At the harmonic transition-state theory on RPBE//rev-vdW-DF2 level, the reaction CHCHO* → C2H2* + O* on Ir(111) shows a 200 °C forward rate constant, log10(k/s⁻¹) of -2.6, a 300 °C forward rate constant, log10(k/s⁻¹) of 0.1, a 400 °C forward rate constant, log10(k/s⁻¹) of 2.0 and a log10 of the reverse reaction rate per site in s⁻¹ at unit coverages and 300 °C of 0.4.

According to harmonic transition-state theory on RPBE//rev-vdW-DF2, the reaction CH2NH2* → CH2NH* + H* on Si-terminated tetragonal WSi2(112) has a 200 °C forward rate constant, log10(k/s⁻¹) of 2.8, a 300 °C forward rate constant, log10(k/s⁻¹) of 4.6, a 400 °C forward rate constant, log10(k/s⁻¹) of 5.8 and a log10 of the reverse reaction rate per site in s⁻¹ at unit coverages and 300 °C of 1.4.

At the ωB97M-V//ωB97X-D3(BJ) level, the gas-phase dissociation iBu⁻ → CH3CH(CH)CH3 + H⁻ (parent molecule: isobutyl radical) (remark: not checked against measurements) shows an energy of dissociation at 0 K of 3.91 eV.

At the hybrid DFT (HSE06) level, the P_{O} defect in ZnGaInO4 [P2/m] (with its cations ordered, on the O site with 3 In + 1 Zn neighbours at a mean 2.12 Å, net spin 1 μB at charge +6 and 0 μB at charge +5) (remark: it has rearranged away from the named sites; one charge is never the lowest (negative U); an unsure charge correction; such values missed their lab check) shows a full width at half maximum of the emission band at 0 K for electron capture at charge +6 of 0.41 eV.